Calculated properties

RbK2TeH [P4/mmm] / mTASK / calculated energy band gap 5.8 eV